First-principles data

* Y2Rh6SiB in Fm-3m: r2SCAN CIELAB lightness 82, a* -5, CIELAB b* 4, colour coordinate C* (CIELAB) 7
* AgIn₃Sn₂S₈ in #160: r2SCAN CIELAB lightness 58, a* 2, CIELAB b* -4, colour coordinate C* (CIELAB) 4
* V₃Mo in #225: r2SCAN CIELAB lightness 81, a* -1, CIELAB b* 3, colour coordinate C* (CIELAB) 3
* MgZr₆In in #123: r2SCAN CIELAB lightness 79, a* 2, CIELAB b* 4, colour coordinate C* (CIELAB) 4
* Y3CBi in Pm-3m: r2SCAN CIELAB lightness 62, a* 8, CIELAB b* -2, colour coordinate C* (CIELAB) 9
* La₂PtZn₂ in #12: r2SCAN CIELAB lightness 80, a* 3, CIELAB b* 11, colour coordinate C* (CIELAB) 12
* Mg₆RhPd₅ in #65: r2SCAN CIELAB lightness 83, a* 0.00, CIELAB b* 6, colour coordinate C* (CIELAB) 6
* NbWCr₄ in #216: r2SCAN CIELAB lightness 83, a* -1, CIELAB b* 1, colour coordinate C* (CIELAB) 1
* SrMg₆Sn₆ in #71: r2SCAN CIELAB lightness 86, a* -2, CIELAB b* -1, colour coordinate C* (CIELAB) 2
* Rh4SnSb in Cmcm: r2SCAN CIELAB lightness 82, a* -2, CIELAB b* 8, colour coordinate C* (CIELAB) 9
* Rh₃IrSn₄ in #6: r2SCAN CIELAB lightness 79, a* -1, CIELAB b* 6, colour coordinate C* (CIELAB) 6
* Ba₄Pt₂Ag₅ in #10: r2SCAN CIELAB lightness 72, a* 2, CIELAB b* 0.00, colour coordinate C* (CIELAB) 2
* La4SbAs2P in P2/m: r2SCAN+rVV10 CIELAB lightness 63, a* 5, CIELAB b* -5, colour coordinate C* (CIELAB) 7
* AuZn₇ in #225: r2SCAN CIELAB lightness 96, a* -1, CIELAB b* 4, colour coordinate C* (CIELAB) 4
* PdCu₂Zn in #123: r2SCAN CIELAB lightness 85, a* 1, CIELAB b* 5, colour coordinate C* (CIELAB) 5
* HfMoAl in #38: r2SCAN CIELAB lightness 81, a* 1, CIELAB b* 2, colour coordinate C* (CIELAB) 3